Calculations on BaBiInO₆W (P2₁/m) with r2SCAN meta-GGA yield a magnetic moment of 0.00 μB per atom.